Task: estimate the ωB97M-V/SMD//B3LYP-D4 with no outer waters result for [Ga(HS)(H₂O)₅]²⁺(aq) (octahedral, singlet; ligand, in any protonation state: sulfide).
Answer: Wiberg bond order from Ga to HS 0.90 and Wiberg bond order from Ga to water 0.36